Relaxed structures from a DFT study of interstitial H near the interface of pseudomorphic Al0.25Ga0.75As on GaAs(001)

They can include metastable forms and reference structures, such as a clean host or a free molecule. Learned potentials proposed many of the starting structures, and made any amorphous part.

A periodic cell (Al12As96Ga84H, net moment 1 μB), relaxed in r2SCAN:
193
Lattice="11.3359 0 0 0 11.3359 0 0 0 34.0223" pbc="T T T"
As 1.411 1.412 0.7
As 7.079 1.411 0.7
As 4.25 4.251 0.7
As 9.918 4.25 0.7
As 1.411 7.079 0.7
As 7.079 7.08 0.7
As 4.25 9.918 0.7
As 9.918 9.919 0.7
Ga 5.665 2.831 2.118
Ga 11.332 2.831 2.119
Ga 2.83 5.665 2.119
Ga 8.498 5.665 2.119
Ga 5.664 8.499 2.119
Ga 11.332 8.499 2.118
Ga 2.83 11.333 2.119
Ga 8.498 11.333 2.119
As 4.248 1.414 3.533
As 9.915 1.414 3.534
As 1.413 4.25 3.534
As 7.08 4.249 3.533
As 4.247 7.082 3.534
As 9.916 7.082 3.533
As 1.412 9.916 3.533
As 7.08 9.917 3.534
Ga 2.831 2.832 4.948
Ga 8.497 2.832 4.949
Ga 5.664 5.665 4.949
Ga 11.332 5.666 4.95
Ga 2.829 8.5 4.949
Ga 8.498 8.5 4.948
Ga 5.664 11.334 4.95
Ga 11.331 11.332 4.948
As 1.414 1.414 6.36
As 7.08 1.416 6.366
As 4.247 4.249 6.365
As 9.914 4.249 6.364
As 1.412 7.084 6.366
As 7.081 7.083 6.363
As 4.245 9.918 6.364
As 9.914 9.917 6.365
Ga 2.828 -0.001 7.78
Ga 5.663 2.833 7.782
Ga 11.334 2.83 7.774
Ga 2.83 5.667 7.781
Ga 8.497 5.667 7.779
Ga 5.663 8.5 7.777
Ga 11.331 8.501 7.782
Ga 8.496 11.334 7.781
As 4.244 1.417 9.197
As 9.918 1.415 9.191
As 1.412 4.245 9.191
As 7.081 4.251 9.197
As 4.247 7.086 9.194
As 9.912 7.083 9.196
As 1.411 9.92 9.197
As 7.077 9.917 9.194
Ga 11.329 -0.001 10.615
Ga 2.828 2.835 10.615
Ga 8.505 2.834 10.605
Ga 5.663 5.67 10.611
Ga 11.33 5.659 10.605
Ga 2.831 8.505 10.611
Ga 8.493 8.501 10.611
Ga 5.659 11.333 10.61
As 1.411 1.416 12.031
As 7.088 1.414 12.011
As 9.914 4.25 12.03
As 4.248 4.254 12.027
As 1.413 7.076 12.011
As 7.078 7.085 12.032
As 4.243 9.921 12.034
As 9.91 9.915 12.027
Ga 5.68 2.832 13.425
Ga 11.331 2.832 13.447
Ga 2.832 5.678 13.44
Ga 8.496 5.668 13.448
Ga 5.66 8.503 13.449
Ga 11.331 8.484 13.425
Ga 8.486 11.331 13.44
Ga 2.825 0.003 13.457
As 4.266 1.437 14.843
As 1.392 9.897 14.843
As 9.887 1.428 14.855
As 1.4 4.275 14.855
As 7.075 4.254 14.861
As 4.241 7.093 14.87
As 9.909 7.09 14.861
As 7.072 9.922 14.87
Ga 2.875 2.907 16.239
Ga 11.257 11.289 16.235
Ga 5.651 0.006 16.287
Ga 8.484 2.843 16.289
Ga 5.667 5.676 16.279
Ga 11.321 5.68 16.285
Ga 2.822 8.513 16.291
Ga 8.487 8.497 16.283
H 2.538 0.29 16.646
As 1.583 1.242 17.535
As 7.077 1.412 17.705
As 9.92 4.247 17.698
As 4.259 4.272 17.715
As 1.412 7.083 17.704
As 7.091 7.07 17.705
As 4.265 9.902 17.72
As 9.895 9.908 17.715
Ga 8.489 -0.001 19.134
Ga 0.005 2.821 19.109
Ga 5.668 2.831 19.122
Ga 2.829 5.675 19.134
Ga 8.506 5.657 19.122
Ga 5.681 8.482 19.12
Ga 11.332 8.495 19.121
Ga 2.879 11.284 19.209
As 9.917 1.412 20.544
As 1.422 4.241 20.543
As 7.088 4.242 20.544
As 9.917 7.08 20.544
As 4.263 1.429 20.572
As 4.252 7.084 20.55
As 1.404 9.896 20.572
As 7.083 9.907 20.55
Ga 2.83 2.838 21.983
Ga 8.501 2.826 21.971
Al 0.001 5.659 21.954
Al 5.668 5.661 21.958
Ga 2.835 8.486 21.985
Ga 8.503 8.496 21.971
Al 5.675 11.328 21.97
Al 11.326 11.334 21.967
As 1.411 1.408 23.384
As 7.083 1.407 23.39
As 9.923 4.249 23.378
As 4.257 4.253 23.388
As 1.409 7.069 23.389
As 7.08 7.075 23.381
As 4.253 9.918 23.385
As 9.92 9.916 23.387
Ga 5.666 2.828 24.805
Ga 11.333 2.83 24.802
Ga 2.833 5.662 24.808
Ga 8.502 5.662 24.799
Ga -0.001 8.496 24.804
Ga 5.668 8.495 24.802
Ga 2.832 11.331 24.804
Ga 8.502 11.329 24.808
As 4.247 1.413 26.224
As 9.917 1.414 26.223
As 1.416 4.243 26.223
As 7.086 4.245 26.221
As 4.249 7.082 26.223
As 9.915 7.08 26.22
As 1.417 9.913 26.223
As 7.084 9.911 26.223
Ga 2.831 2.828 27.645
Ga 8.5 2.83 27.644
Al 5.667 5.663 27.631
Al 11.334 5.663 27.632
Ga 2.833 8.498 27.644
Ga 8.5 8.496 27.643
Al 5.666 11.331 27.633
Al 11.335 11.332 27.633
As 1.41 1.408 29.055
As 7.079 1.409 29.053
As 4.253 4.251 29.053
As 9.921 4.251 29.054
As 1.411 7.077 29.053
As 7.079 7.076 29.054
As 4.253 9.919 29.055
As 9.921 9.918 29.053
Ga 5.666 2.83 30.472
Ga 11.333 2.83 30.473
Ga 2.832 5.664 30.472
Ga 8.5 5.664 30.473
Ga 5.666 8.498 30.472
Ga 11.333 8.498 30.472
Ga 2.832 11.332 30.474
Ga 8.499 11.332 30.472
As 4.247 1.415 31.891
As 9.915 1.414 31.89
As 1.415 4.247 31.89
As 7.083 4.246 31.89
As 4.247 7.082 31.89
As 9.915 7.082 31.89
As 1.415 9.914 31.891
As 7.083 9.915 31.89
Ga 2.831 2.831 33.31
Ga 8.499 2.83 33.31
Al 5.665 5.665 33.303
Al 11.333 5.664 33.302
Ga 2.831 8.498 33.31
Ga 8.499 8.499 33.31
Al 5.665 11.332 33.302
Al 11.333 11.333 33.303

A periodic cell (Al12As96Ga84H, charge +1), relaxed in r2SCAN:
193
Lattice="11.3359 0 0 0 11.3359 0 0 0 34.0223" pbc="T T T"
As 1.413 1.414 0.697
As 7.081 1.414 0.697
As 4.252 4.253 0.697
As 9.92 4.253 0.697
As 1.413 7.082 0.697
As 7.081 7.082 0.697
As 4.252 9.921 0.697
As 9.92 9.921 0.697
Ga 2.834 0.002 2.112
Ga 8.502 0.001 2.112
Ga 0.001 2.835 2.112
Ga 5.669 2.836 2.112
Ga 2.835 5.67 2.112
Ga 8.503 5.669 2.112
Ga 0.001 8.503 2.112
Ga 5.669 8.504 2.112
As 4.253 1.419 3.527
As 9.921 1.418 3.528
As 1.418 4.254 3.527
As 7.086 4.253 3.528
As 4.253 7.087 3.528
As 9.921 7.086 3.528
As 1.417 9.921 3.528
As 7.085 9.922 3.528
Ga 0.002 0.003 4.938
Ga 5.671 0.004 4.938
Ga 2.839 2.839 4.936
Ga 8.505 2.838 4.938
Ga 0.003 5.671 4.938
Ga 5.671 5.672 4.938
Ga 2.837 8.506 4.938
Ga 8.505 8.506 4.937
As 1.422 1.423 6.351
As 7.088 1.421 6.356
As 4.255 4.256 6.357
As 9.923 4.255 6.356
As 1.42 7.089 6.356
As 7.089 7.09 6.355
As 4.254 9.924 6.356
As 9.921 9.922 6.356
Ga 2.838 0.009 7.761
Ga 8.505 0.004 7.765
Ga 0.008 2.839 7.761
Ga 5.675 2.841 7.765
Ga 2.84 5.676 7.765
Ga 8.508 5.675 7.764
Ga 0.003 8.505 7.765
Ga 5.674 8.508 7.764
As 4.257 1.423 9.183
As 9.928 1.422 9.179
As 1.423 4.258 9.183
As 7.093 4.259 9.185
As 4.258 7.094 9.185
As 9.922 7.09 9.187
As 1.421 9.928 9.179
As 7.09 9.923 9.187
Ga 5.672 0.007 10.592
Ga 11.334 -0.001 10.59
Ga 2.845 2.845 10.588
Ga 8.52 2.844 10.585
Ga 0.006 5.672 10.592
Ga 5.681 5.681 10.592
Ga 2.844 8.52 10.585
Ga 8.506 8.507 10.598
As 1.422 1.423 12.001
As 7.109 1.419 11.999
As 4.262 4.263 12.011
As 9.928 4.258 12.021
As 1.418 7.11 11.999
As 7.092 7.093 12.024
As 4.257 9.928 12.021
As 9.922 9.923 12.023
Ga 2.818 0.004 13.412
Ga 8.503 0.002 13.431
Ga 0.004 2.819 13.412
Ga 5.716 2.853 13.392
Ga 2.853 5.716 13.392
Ga 8.513 5.676 13.433
Ga 0.001 8.504 13.431
Ga 5.676 8.513 13.433
As 4.307 1.398 14.804
As 1.397 4.307 14.804
As 9.916 1.427 14.854
As 7.099 4.259 14.856
As 4.258 7.1 14.856
As 9.925 7.088 14.862
As 1.427 9.917 14.854
As 7.087 9.925 14.862
Ga 3.139 3.14 15.978
Ga 11.263 11.264 16.23
Ga 5.687 0.001 16.298
Ga 8.504 2.839 16.281
Ga 0.001 5.688 16.298
Ga 5.706 5.707 16.263
Ga 2.838 8.505 16.281
Ga 8.494 8.494 16.277
H 2.109 2.109 17.098
As 7.096 1.417 17.703
As 4.304 4.305 17.728
As 9.919 4.254 17.7
As 1.416 7.097 17.703
As 7.092 7.093 17.713
As 4.254 9.92 17.7
As 9.894 9.895 17.718
As 1.189 1.19 17.927
Ga 5.684 2.812 19.13
Ga 2.811 5.684 19.13
Ga 8.497 5.663 19.131
Ga 5.662 8.498 19.131
Ga 11.324 8.487 19.137
Ga 8.486 11.325 19.137
Ga 11.248 2.866 19.215
Ga 2.865 11.249 19.215
As 7.079 4.243 20.548
As 4.242 7.08 20.548
As 4.245 1.421 20.552
As 9.871 1.4 20.591
As 1.42 4.246 20.552
As 9.907 7.077 20.553
As 1.399 9.872 20.591
As 7.076 9.908 20.553
Ga 2.826 2.827 21.992
Ga 8.468 2.83 22.009
Al 5.66 5.66 21.965
Al 11.327 5.662 21.971
Ga 2.829 8.469 22.009
Ga 8.492 8.493 21.984
Al 5.661 11.328 21.971
Al 11.325 11.325 21.986
As 1.405 1.406 23.39
As 7.058 1.402 23.402
As 4.249 4.25 23.387
As 9.914 4.248 23.387
As 1.401 7.059 23.402
As 7.071 7.072 23.384
As 4.247 9.915 23.387
As 9.911 9.911 23.393
Ga 5.653 2.828 24.821
Ga 11.326 2.828 24.814
Ga 2.827 5.654 24.821
Ga 8.494 5.663 24.811
Ga 5.662 8.495 24.811
Ga 11.326 8.493 24.817
Ga 2.827 11.327 24.814
Ga 8.492 11.327 24.817
As 4.238 1.411 26.229
As 9.909 1.412 26.224
As 1.41 4.238 26.229
As 7.079 4.244 26.224
As 4.243 7.08 26.224
As 9.908 7.079 26.227
As 1.411 9.91 26.224
As 7.078 9.909 26.227
Al 5.663 5.664 27.638
Al 11.329 5.662 27.639
Al 5.661 11.33 27.639
Al 11.33 11.331 27.637
Ga 2.825 2.826 27.656
Ga 8.496 2.829 27.651
Ga 2.829 8.496 27.651
Ga 8.495 8.496 27.653
As 1.405 1.406 29.058
As 7.075 1.408 29.055
As 9.917 4.25 29.055
As 4.25 4.25 29.054
As 1.407 7.076 29.055
As 7.075 7.076 29.057
As 4.249 9.918 29.055
As 9.918 9.918 29.055
Ga 5.664 2.831 30.474
Ga 11.331 2.831 30.476
Ga 2.83 5.665 30.474
Ga 8.498 5.664 30.475
Ga 5.664 8.499 30.475
Ga 11.332 8.499 30.474
Ga 2.83 11.332 30.476
Ga 8.498 11.333 30.474
As 4.247 1.415 31.889
As 9.914 1.415 31.89
As 1.415 4.248 31.889
As 7.082 4.247 31.89
As 4.246 7.083 31.89
As 9.915 7.083 31.889
As 1.414 9.915 31.89
As 7.082 9.915 31.889
Al 5.666 -0.001 33.3
Al 11.334 -0.001 33.301
Ga 2.833 2.833 33.308
Ga 8.5 2.833 33.309
Al 5.666 5.667 33.3
Al 11.334 5.667 33.3
Ga 2.832 8.501 33.309
Ga 8.5 8.501 33.308

A periodic cell (Al12As96Ga84H, charge +1), relaxed in r2SCAN:
193
Lattice="11.3359 0 0 0 11.3359 0 0 0 34.0223" pbc="T T T"
As 1.414 1.416 0.699
As 7.082 1.415 0.698
As 4.253 4.255 0.698
As 9.921 4.254 0.698
As 1.414 7.083 0.698
As 7.082 7.083 0.699
As 4.253 9.922 0.699
As 9.921 9.922 0.698
Ga 2.833 0.001 2.116
Ga 8.501 0.001 2.115
Ga -0.001 2.835 2.116
Ga 5.668 2.835 2.115
Ga 2.833 5.67 2.115
Ga 8.501 5.669 2.116
Ga -0.001 8.503 2.115
Ga 5.667 8.503 2.116
As 4.251 1.419 3.529
As 9.917 1.418 3.53
As 1.415 4.254 3.53
As 7.083 4.253 3.53
As 4.25 7.087 3.53
As 9.918 7.086 3.53
As 1.415 9.921 3.529
As 7.083 9.922 3.53
Ga 5.666 0.003 4.943
Ga 11.333 0.001 4.941
Ga 2.833 2.837 4.94
Ga 8.5 2.836 4.941
Ga 5.666 5.67 4.942
Ga 11.335 5.671 4.942
Ga 2.832 8.505 4.942
Ga 8.5 8.504 4.941
As 1.416 1.419 6.354
As 7.082 1.42 6.359
As 4.249 4.255 6.359
As 9.917 4.253 6.358
As 1.414 7.089 6.359
As 7.083 7.088 6.357
As 4.248 9.923 6.359
As 9.915 9.922 6.359
Ga 2.83 0.005 7.768
Ga 8.497 0.002 7.77
Ga 0 2.835 7.764
Ga 5.665 2.838 7.77
Ga 2.832 5.673 7.77
Ga 8.499 5.671 7.767
Ga 5.665 8.505 7.767
Ga 11.332 8.506 7.77
As 4.245 1.422 9.188
As 9.919 1.42 9.184
As 1.414 4.252 9.184
As 7.082 4.257 9.187
As 4.249 7.093 9.189
As 9.914 7.088 9.187
As 1.412 9.926 9.188
As 7.078 9.921 9.188
Ga 5.657 0.002 10.596
Ga 11.329 0.003 10.598
Ga 2.831 2.842 10.599
Ga 8.504 2.838 10.589
Ga 5.666 5.675 10.597
Ga 11.332 5.666 10.589
Ga 2.832 8.514 10.596
Ga 8.495 8.504 10.597
As 1.411 1.423 12.017
As 7.087 1.418 12.001
As 4.252 4.258 12.018
As 9.914 4.257 12.017
As 1.416 7.083 12.001
As 7.08 7.091 12.024
As 4.242 9.929 12.029
As 9.912 9.918 12.018
Ga 2.82 0.014 13.439
Ga 5.684 2.838 13.409
Ga 11.332 2.839 13.421
Ga 2.841 5.69 13.419
Ga 8.499 5.671 13.429
Ga 5.661 8.509 13.432
Ga 11.332 8.486 13.409
Ga 8.481 11.329 13.419
As 4.263 1.447 14.837
As 9.887 1.431 14.832
As 1.405 4.282 14.832
As 1.388 9.906 14.837
As 7.079 4.259 14.851
As 4.242 7.104 14.861
As 9.91 7.092 14.851
As 7.068 9.927 14.861
Ga 2.884 2.938 16.219
Ga 11.232 11.287 16.216
Ga 5.646 0.006 16.276
Ga 8.468 2.817 16.262
Ga 0.016 5.701 16.259
Ga 5.669 5.684 16.26
Ga 2.828 8.524 16.28
Ga 8.488 8.502 16.264
H 2.41 0.418 16.696
As 1.536 1.297 17.566
As 7.066 1.416 17.698
As 4.271 4.279 17.708
As 9.909 4.263 17.654
As 1.414 7.1 17.697
As 7.094 7.074 17.691
As 4.274 9.9 17.729
As 9.896 9.903 17.709
Ga 5.67 2.838 19.122
Ga 2.847 5.701 19.1
Ga 8.497 5.675 19.13
Ga 5.69 8.479 19.127
Ga 11.333 8.499 19.122
Ga 8.469 11.322 19.1
Ga 2.888 11.282 19.216
Ga 11.106 3.063 19.361
As 7.091 4.245 20.544
As 9.922 7.084 20.545
As 4.27 1.431 20.568
As 9.892 1.374 20.562
As 1.468 4.267 20.562
As 4.256 7.085 20.551
As 1.408 9.896 20.567
As 7.09 9.909 20.551
Ga 2.849 2.814 22.012
Ga 8.484 2.841 22.001
Al -0.001 5.681 21.979
Al 5.672 5.665 21.964
Ga 2.844 8.492 21.99
Ga 8.506 8.498 21.98
Al 0.017 11.324 21.989
Al 5.678 11.326 21.973
As 1.413 1.409 23.4
As 7.083 1.402 23.396
As 4.263 4.257 23.39
As 9.929 4.253 23.386
As 1.423 7.077 23.394
As 7.083 7.077 23.383
As 4.26 9.92 23.388
As 9.924 9.917 23.388
Ga 0 2.834 24.821
Ga 5.671 2.832 24.817
Ga 2.84 5.663 24.82
Ga 8.502 5.668 24.811
Ga 0.002 8.499 24.815
Ga 5.673 8.498 24.812
Ga 2.841 11.328 24.818
Ga 8.509 11.329 24.82
As 4.252 1.416 26.226
As 9.92 1.416 26.228
As 1.422 4.247 26.228
As 7.091 4.248 26.224
As 4.254 7.085 26.226
As 9.919 7.084 26.224
As 1.422 9.913 26.226
As 7.089 9.913 26.225
Al 0.002 5.667 27.64
Al 5.672 5.666 27.639
Al 0.004 11.333 27.64
Al 5.671 11.333 27.64
Ga 2.837 2.831 27.655
Ga 8.504 2.833 27.655
Ga 2.838 8.499 27.654
Ga 8.504 8.499 27.653
As 1.415 1.411 29.057
As 7.082 1.411 29.056
As 4.258 4.254 29.055
As 9.925 4.254 29.056
As 1.414 7.079 29.056
As 7.083 7.079 29.056
As 4.257 9.922 29.056
As 9.925 9.922 29.055
Ga 0.002 2.833 30.477
Ga 5.669 2.833 30.478
Ga 2.836 5.667 30.477
Ga 8.504 5.667 30.478
Ga 0.001 8.501 30.477
Ga 5.67 8.501 30.477
Ga 2.836 11.334 30.478
Ga 8.504 11.335 30.477
As 4.251 1.418 31.891
As 9.919 1.418 31.89
As 1.419 4.25 31.89
As 7.087 4.25 31.891
As 4.251 7.086 31.89
As 9.919 7.086 31.891
As 1.419 9.918 31.891
As 7.087 9.918 31.89
Al 0 0 33.303
Al 5.669 0 33.303
Ga 2.834 2.834 33.312
Ga 8.502 2.834 33.312
Al 0.001 5.668 33.303
Al 5.668 5.668 33.303
Ga 2.835 8.502 33.312
Ga 8.502 8.502 33.312

A periodic cell (Al12As96Ga84H, charge +1), relaxed in r2SCAN:
193
Lattice="11.3359 0 0 0 11.3359 0 0 0 34.0223" pbc="T T T"
As 1.412 1.417 0.691
As 7.08 1.417 0.691
As 4.252 4.256 0.691
As 9.919 4.256 0.691
As 1.413 7.085 0.691
As 7.08 7.085 0.691
As 4.252 9.924 0.691
As 9.919 9.924 0.691
Ga 2.833 0.002 2.108
Ga 8.501 0.002 2.107
Ga 5.667 2.836 2.108
Ga 11.335 2.836 2.108
Ga 2.833 5.67 2.108
Ga 8.501 5.67 2.108
Ga 5.667 8.504 2.108
Ga 11.334 8.504 2.108
As 4.252 1.417 3.522
As 9.92 1.417 3.522
As 1.417 4.252 3.522
As 7.084 4.252 3.522
As 4.252 7.084 3.522
As 9.919 7.085 3.522
As 1.416 9.92 3.522
As 7.085 9.92 3.522
Ga 0.001 0 4.935
Ga 5.67 0 4.933
Ga 2.835 2.834 4.934
Ga 8.503 2.834 4.933
Ga 0.001 5.668 4.934
Ga 5.668 5.668 4.934
Ga 2.835 8.501 4.932
Ga 8.503 8.502 4.934
As 9.921 4.249 6.349
As 4.255 9.916 6.347
As 1.419 1.416 6.351
As 7.088 1.415 6.35
As 4.253 4.25 6.351
As 1.419 7.083 6.35
As 7.087 7.084 6.35
As 9.921 9.918 6.351
Ga 0.002 2.833 7.76
Ga 5.671 2.832 7.76
Ga 2.836 5.666 7.761
Ga 8.505 5.666 7.759
Ga 0.003 8.5 7.76
Ga 5.67 8.5 7.76
Ga 2.839 11.332 7.756
Ga 8.505 11.335 7.761
As 4.256 1.41 9.176
As 9.923 1.415 9.18
As 1.42 4.247 9.18
As 7.091 4.248 9.178
As 4.255 7.082 9.179
As 9.923 7.08 9.178
As 1.425 9.915 9.176
As 7.088 9.916 9.179
Ga 2.837 2.824 10.582
Ga 8.507 2.833 10.59
Ga 0.002 5.664 10.59
Ga 5.673 5.664 10.585
Ga 2.837 8.497 10.588
Ga 8.506 8.497 10.585
Ga 0.011 11.334 10.582
Ga 5.674 11.334 10.588
As 1.421 1.414 12.012
As 7.092 1.413 12.01
As 4.258 4.237 11.997
As 9.925 4.247 12.014
As 1.422 7.079 12.01
As 7.092 7.078 12.007
As 4.254 9.917 12.008
As 9.934 9.913 11.997
Ga 8.53 0 13.4
Ga 0.005 2.83 13.425
Ga 5.676 2.835 13.416
Ga 2.835 5.641 13.401
Ga 8.507 5.664 13.422
Ga 0 8.495 13.416
Ga 5.673 8.498 13.407
Ga 2.839 11.332 13.416
As 4.249 1.421 14.841
As 9.925 1.414 14.849
As 1.422 4.245 14.849
As 7.092 4.244 14.844
As 4.263 7.051 14.812
As 9.926 7.08 14.844
As 1.414 9.921 14.84
As 7.122 9.906 14.811
Ga 5.752 0.046 16.183
Ga 2.787 8.42 16.187
Ga 8.506 2.833 16.262
Ga 2.857 2.852 16.267
Ga 0.001 5.664 16.259
Ga 5.677 5.659 16.254
Ga 8.512 8.493 16.258
Ga 11.319 11.314 16.264
As 4.47 9.704 17.459
As 7.087 1.424 17.695
As 1.368 1.465 17.667
As 4.251 4.272 17.69
As 9.913 4.261 17.682
As 1.407 7.08 17.695
As 7.114 7.054 17.678
As 9.903 9.924 17.69
H 3.592 10.596 18.345
Ga 8.499 0.008 19.117
Ga 5.67 2.863 19.092
Ga 11.298 2.872 19.124
Ga 2.827 5.673 19.116
Ga 8.512 5.658 19.118
Ga 5.741 8.43 19.15
Ga 11.306 8.5 19.091
Ga 2.52 0.313 19.436
As 9.904 1.429 20.541
As 1.409 4.264 20.54
As 7.08 4.256 20.538
As 4.236 7.093 20.538
As 9.909 7.095 20.538
As 7.083 9.93 20.538
As 4.272 1.486 20.59
As 1.357 9.889 20.59
Al 11.288 0.016 21.995
Ga 8.49 2.844 21.973
Ga 2.813 2.887 22.016
Al 5.662 5.677 21.956
Al 11.327 5.681 21.957
Ga 2.847 8.506 21.998
Ga 8.493 8.508 21.973
Al 5.662 11.328 21.974
As 1.399 1.424 23.384
As 7.07 1.421 23.378
As 4.255 4.284 23.399
As 9.915 4.265 23.374
As 1.403 7.09 23.38
As 7.072 7.087 23.376
As 4.248 9.934 23.394
As 9.896 9.924 23.398
Ga 2.821 0.013 24.814
Ga 8.482 0.011 24.816
Ga 5.661 2.841 24.81
Ga 11.322 2.847 24.808
Ga 2.822 5.687 24.818
Ga 8.495 5.675 24.802
Ga 5.666 8.504 24.81
Ga 11.328 8.509 24.81
As 4.241 1.428 26.22
As 9.907 1.428 26.219
As 1.409 4.258 26.219
As 7.081 4.257 26.217
As 4.243 7.099 26.224
As 9.909 7.092 26.217
As 1.409 9.925 26.22
As 7.075 9.923 26.224
Al 5.657 0.007 27.636
Al 11.326 0.009 27.632
Ga 2.825 2.843 27.647
Ga 8.494 2.843 27.648
Al 5.662 5.674 27.633
Al 11.327 5.675 27.633
Ga 8.496 8.508 27.647
Ga 2.827 8.513 27.65
As 1.406 1.419 29.049
As 7.074 1.419 29.049
As 4.25 4.261 29.049
As 1.406 7.087 29.049
As 7.075 7.086 29.049
As 9.917 9.929 29.049
As 9.917 4.261 29.05
As 4.248 9.931 29.053
Ga 2.827 0.007 30.473
Ga 8.496 0.005 30.47
Ga 5.662 2.839 30.471
Ga 11.33 2.84 30.471
Ga 2.828 5.674 30.47
Ga 8.496 5.673 30.471
Ga 5.663 8.507 30.471
Ga 11.33 8.508 30.471
As 4.246 1.423 31.884
As 9.914 1.422 31.884
As 1.414 4.254 31.884
As 7.082 4.254 31.884
As 4.246 7.09 31.884
As 9.914 7.09 31.884
As 1.413 9.922 31.885
As 7.082 9.922 31.884
Al 5.664 0.004 33.296
Al 11.332 0.004 33.296
Ga 2.83 2.838 33.305
Ga 8.498 2.838 33.304
Al 5.664 5.672 33.296
Al 11.332 5.672 33.296
Ga 2.83 8.506 33.304
Ga 8.498 8.506 33.304
